Computed values

Formula & Space group & Functional & Formation energy from the elements [eV per atom] & expt. \\
\hline
Zn$_3$Al$_3$O$_8$ & R-3m, rhombohedral & r²SCAN & -2.5 & - \\
ThFe$_3$Co$_2$ & P6/mmm, hexagonal & r²SCAN & 0.0 & - \\
HgAs2 & P-3m1 & r2SCAN+rVV10 & 0.0 & - \\
Hf$_2$ReRh & Fm-3m, cubic & r²SCAN & -0.7 & - \\
Cu$_3$Sn & P6$_3$/mmc, hexagonal & r²SCAN & 0.0 & Cu3Sn (orthorhombic Cu3Ti type, Pmmn): formation enthalpy -32.8 kJ/mol \\
Mg$_2$Os$_3$Si & P6$_3$/mmc, hexagonal & r²SCAN & -0.1 & - \\
Gd$_7$AlNbV$_7$O$_{32}$ & Cm, monoclinic & HSE & -3.0 & - \\
Ca2Ni7 & R-3m & r²SCAN & -0.1 & - \\
hexagonal Cu$_3$As & P6$_3$cm, hexagonal & r2SCAN+rVV10 & 0.1 & Cu3As (phase not stated): formation enthalpy -2.8 kcal/mol (298 K) \\
CoSc$_5$Nb$_6$O$_{24}$ & P-1, triclinic & r²SCAN & -3.2 & - \\
C15 LaIr$_2$ & - & r²SCAN & -0.8 & - \\
SrSc$_2$O$_4$ & Cmcm, orthorhombic & r²SCAN & -3.6 & - \\
PtInTe & Pbca, orthorhombic & r2SCAN+rVV10 & -0.5 & - \\
Cs2CoO4 & Pnma & r²SCAN & -1.2 & - \\
W$_3$Ni$_4$Pd$_5$ & Pmmm, orthorhombic & r²SCAN & 0.0 & - \\
Ta$_5$N$_6$ & P6$_3$/mcm, hexagonal & r²SCAN & -1.3 & - \\